Simulation summary

Within LDA, CaHfZrIr$_{2}$ in I$\bar{4}$m2, #119 (remark: doubtful: it includes the strain energy of another functional's geometry) is found to have an energy of mixing from CaHf2Ir2 and CaZr2Ir2 in the I4/mmm structure of 1.969 meV/atom.